Calculated properties

With r2SCAN, we obtain for Hg3Zn3STe5 (space group P3m1) an average volume per atom of 30.4 Å^3/atom.